Calculated properties

HSE06 run on HfZrO4 (HZO) (space group Pc), Sr_Hf–N_O center, polar orthorhombic phase, Hf and Zr in alternate (001) planes, charge +2, spin 1/2, on the O site with 2 Hf and 1 Zr at a mean 2.11 Å, about C1 symmetry, nucleus: O with 1 N at 1.35 Å, 2 Hf at 2.35 Å and 2 Zr at 2.48 to 2.51 Å, 1.35 Å from the atom with the most spin finished: l = 1 component of the spin population in the atom's PAW sphere = 0.128 electrons
HSE06 run on wurtzite AlN (space group P63mc), Os on Al's site, charge +2, spin 1/2, about Cs symmetry, nucleus: N with 1 Os at 1.88 Å and 3 Al at 1.95 to 1.98 Å, 1.88 Å from the atom with the most spin, mean of 2 alike finished: l = 1 component of the spin population in the atom's PAW sphere = 0.050 electrons
HSE06 run on sapphire (alumina), Na_Al center, charge -1, spin 1/2, about C1 symmetry, nucleus: O with 4 Al at 1.87 to 2.04 Å, 2.18 Å from the atom with the most spin finished: l = 1 component of the spin population in the atom's PAW sphere = 0.240 electrons
HSE06 run on bixbyite In2O3 (space group Ia-3), Zn on In's site next to Zn on In's site, charge -1, spin 1/2, on the In site with 6 O at a mean 2.18 Å and the In site with 6 O at a mean 2.19 Å, about C1 symmetry, nucleus: O with 1 Zn at 2.07 Å and 2 In at 2.25 Å, with the most spin (remark: this charge is never the stable one) finished: l = 1 component of the spin population in the atom's PAW sphere = 0.610 electrons
HSE06 run on hexagonal germanium dioxide, P_Ge–Al_Ge center, charge +1, spin 1/2, about C1 symmetry, nucleus: O with 1 Ge at 1.83 Å and 1 Al at 1.85 Å, with the most spin (remark: HSE06, which gave the structure, may spread the hole too far) finished: l = 1 component of the spin population in the atom's PAW sphere = 0.646 electrons
HSE06 run on α-quartz silica (space group P3221), O_i–Hf_Si center, charge +2, spin 1, about C1 symmetry, nucleus: O with 2 Si at 1.57 to 1.64 Å, 3.14 Å from the atom with the most spin finished: l = 1 component of the spin population in the atom's PAW sphere = 0.007 electrons
HSE06 run on tetragonal SrTiO3 (space group I4/mcm), Mg on Ti's site next to interstitial H, charge 0, spin 1/2, about C1 symmetry, nucleus: O with 1 Ti at 2.02 Å, 1 Mg at 2.05 Å and 3 Sr at 2.77 to 2.81 Å, with the most spin (remark: this charge is never the stable one; some of the distortion may be the host's own) finished: l = 1 component of the spin population in the atom's PAW sphere = 0.608 electrons
HSE06 run on alpha-gallium nitride, Mg_Ga–Mg_Ga center, charge -1, spin 1/2, about Cs symmetry, nucleus: N with 3 Ga at 1.91 to 1.92 Å and 1 Mg at 2.06 Å, 3.2 Å from the atom with the most spin finished: l = 1 component of the spin population in the atom's PAW sphere = 0.050 electrons
HSE06 run on hexagonal lanthanum oxide (space group P-3m1), Mn_La center, charge +1, spin 3/2, about Cs symmetry, nucleus: O with 1 Mn at 1.79 Å and 3 La at 2.55 to 2.70 Å, 1.79 Å from the atom with the most spin, mean of 2 alike (remark: this charge is never the stable one) finished: l = 1 component of the spin population in the atom's PAW sphere = 0.024 electrons
HSE06 run on anatase titanium dioxide, Co_Ti center, charge +1, spin 1, about Cs symmetry, nucleus: O with 1 Co at 1.77 Å and 2 Ti at 2.01 Å, 1.77 Å from the atom with the most spin (remark: a lower, rearranged state exists) finished: l = 1 component of the spin population in the atom's PAW sphere = 0.107 electrons
HSE06 run on β-Ga2O3 (space group C2/m), vacancy of O next to a vacancy of O, charge +1, spin 1/2, on the O site with 3 Ga at a mean 1.91 Å and the O site with 3 Ga at a mean 1.87 Å, about C1 symmetry, nucleus: O with 4 Ga at 1.91 to 2.08 Å, 4.23 Å from the atom with the most spin (remark: this charge is never the stable one) finished: l = 1 component of the spin population in the atom's PAW sphere = 0.016 electrons
HSE06 run on HfO2 (space group Pca21), N on O's site next to Si on Hf's site, charge 0, spin 1/2, on the O site with 3 Hf at a mean 2.10 Å, about C1 symmetry, nucleus: O with 1 Si at 1.73 Å and 2 Hf at 2.19 to 2.46 Å, 2.4 Å from the atom with the most spin (remark: this charge is never the stable one; the electron may be partly the host's own) finished: l = 1 component of the spin population in the atom's PAW sphere = 0.060 electrons
HSE06 run on hexagonal boron nitride, B_N–Al_B center, at the measured lattice, charge +3, spin 1/2, about Cs symmetry, nucleus: N with 3 B at 1.52 Å and 1 Al at 1.98 Å, 4.0 Å from the atom with the most spin finished: l = 1 component of the spin population in the atom's PAW sphere = 0.013 electrons
HSE06 run on β-silicon nitride, Ti_Si–Mg_Si center, charge -1, spin 1/2, about C1 symmetry, nucleus: N with 3 Si at 1.73 to 1.77 Å, 2.85 Å from the atom with the most spin finished: l = 1 component of the spin population in the atom's PAW sphere = 0.060 electrons
HSE06 run on 4H-silicon carbide, Be_Si–Al_Si center, 4H polytype, charge 0, spin 1/2, on the hexagonal site of Si and the quasi-cubic site of Si, about Cs symmetry, nucleus: Be with 2 C at 1.74 to 1.80 Å, part of the defect, 2.08 Å from the atom with the most spin (remark: the ground state is unsure; may be spin-contaminated) finished: l = 1 component of the spin population in the atom's PAW sphere = 0.058 electrons
HSE06 run on MgO (magnesium oxide) (space group Fm-3m), Li_Mg–Li_Mg center, charge 0, spin 1, about D2h symmetry, nucleus: O with 4 Mg at 2.09 to 2.12 Å and 2 Li at 2.38 to 2.39 Å, with the most spin, mean of 2 alike (remark: HSE06, which gave the structure, may spread the hole too far) finished: l = 1 component of the spin population in the atom's PAW sphere = 0.591 electrons